## an extra Ag atom in amorphous SiO2, charge +1, mean over cells' lowest sites
DFT (r2SCAN) results
remark: a learned potential made the glass
Ag Bader charge: 0.77 e
spin moment of the whole cell (N↑ − N↓): 0 μ_B

## one Ag atom on unsupported 1H-MoS2 monolayer at 2% biaxial tensile strain with a closest pair of S vacancies split between the two faces, at the relaxed adatom position
r2SCAN+rVV10 results
Ag Bader charge: 0.13 e
Hirshfeld spin population of Ag, N↑ − N↓: 0.02 μ_B
spin moment of the whole cell (N↑ − N↓): 1 μ_B
r_min(Ag–Mo): 2.79 Å

## Ag interstitial in a-As2Se3, charge q = +1, average of all cells
DFT (r2SCAN) results
remark: a learned potential made the glass; the guest binds to a flaw of the glass in some cells
Ag Bader charge, initial configuration of migration: 0.34 e
net magnetic moment (spin) before the hop: 0 μ_B
closest-atom distance from Ag at the starting site for migration: 2.58 Å
E_strain of the glass (initial state of migration): 0.21 eV

## one Ag atom on free-standing monolayer 1H-WS2 with a vacancy of one W and three of its S neighbours (cut from the upper face), where it lands from below
r2SCAN+rVV10 results
Ag Bader charge: 0.22 e
Hirshfeld spin population of Ag, N↑ − N↓: 0.02 μ_B
spin moment of the whole cell (N↑ − N↓): 1 μ_B
r_min(Ag–S): 2.67 Å
r_min(Ag–W): 2.78 Å